DFT results

Task: estimate the DFT-r2SCAN result for Ga2O7Rb2Sb2 in P-3m1, #164.
Answer: electron band mass 0.86 m_0

Q: What does DFT-r2SCAN give for NaO8S2Sb in C2/m, #12?
A: The electron band mass is 1.70 m_0.

Q: What does r²SCAN+rVV10 give for C12H14N4O3 in P-1, #2?
A: The electron band mass is 7.90 m_0.

Q: What does r²SCAN+rVV10 give for AtBr2La in P21/m, #11?
A: The electron band mass is 26.00 m_0.

Task: estimate the DFT-r2SCAN result for delafossite CuO2Pr.
Answer: electron band mass 0.64 m_0

Q: What does r²SCAN+rVV10 give for Cl5Cs2FNb in I4mm, #107?
A: The electron band mass is 4.60 m_0.

Q: What does r²SCAN+U give for CrO3V in P-1, #2?
A: The electron band mass is 9.40 m_0.

Task: estimate the DFT-r2SCAN result for O7P2PdSr in Imma, #74.
Answer: electron band mass 5.50 m_0

Q: What does r²SCAN+rVV10 give for Al2Br8Hg in C2/m, #12?
A: The electron band mass is 1.10 m_0.

Task: estimate the DFT-r2SCAN result for O4Pa2Se in R-3m, #166.
Answer: electron band mass 5.00 m_0

Task: estimate the r²SCAN+rVV10 result for CsNa2Sb in Pmmn, #59.
Answer: electron band mass 0.17 m_0

Q: What does DFT-r2SCAN give for Ca13Y6F43 in R3?
A: The electron band mass is 2.00 m_0.

Task: estimate the r²SCAN+U result for Cu5H2Mn2O18P4 in P-1, #2.
Answer: electron band mass 29.00 m_0

Task: estimate the DFT-r2SCAN result for pabstite (BaO9Si3Sn).
Answer: electron band mass 0.52 m_0

Task: estimate the DFT-r2SCAN result for BaGeO5Ru in C2/c, #15.
Answer: electron band mass 1.00 m_0

Q: What does DFT-r2SCAN give for Ag2O7V2 in Fdd2, #43?
A: The electron band mass is 11.00 m_0.

Task: estimate the r²SCAN+rVV10 result for AuHgKSe2 in P2/c, #13.
Answer: electron band mass 0.52 m_0

Task: estimate the DFT-r2SCAN result for Mg2OS in Pmmn, #59.
Answer: electron band mass 0.47 m_0

Task: estimate the r²SCAN+rVV10 result for C8H6ClN3O2S4 in P-1, #2.
Answer: electron band mass 5.40 m_0

Q: What does r²SCAN+rVV10 give for KNaZnTe2 in C2/c?
A: The electron band mass is 0.28 m_0.

Task: estimate the DFT-r2SCAN result for Sr4Ga2O7 in P21/c.
Answer: electron band mass 0.41 m_0

Task: estimate the r²SCAN+rVV10 result for Ac2HoK3Se6 in C2/m, #12.
Answer: electron band mass 0.56 m_0

Task: estimate the r²SCAN+U+rVV10 result for Cl6KMn2Tl in C2/c, #15.
Answer: electron band mass 3.30 m_0

Task: estimate the DFT-r2SCAN result for Ag2FeGeSe4 in Pmn21.
Answer: electron band mass 0.49 m_0

Task: estimate the r²SCAN+rVV10 result for AgGaPoSe in I212121, #24.
Answer: electron band mass 0.05 m_0

Q: What does DFT-r2SCAN give for CdCu3O12Ti4 in Im-3, #204?
A: The electron band mass is 2.00 m_0.

Q: What does DFT-r2SCAN give for O6Sb2TiZn in P1, #1?
A: The electron band mass is 2.20 m_0.

Task: estimate the r²SCAN+rVV10 result for ordered GeTe0.5Se0.5 in Pmc21, #26.
Answer: electron band mass 0.27 m_0

Task: estimate the r²SCAN+rVV10 result for C34H20N2O8 in P-1, #2.
Answer: electron band mass 17.00 m_0

Task: estimate the DFT-r2SCAN result for ordered Sr0.5Ca0.5TiO3 in Cmcm, #63.
Answer: electron band mass 0.78 m_0

Q: What does DFT-r2SCAN give for LaO4ScSr in I4mm, #107?
A: The electron band mass is 0.77 m_0.

Q: What does r²SCAN+rVV10 give for C18H20O in P-1, #2?
A: The electron band mass is 17.00 m_0.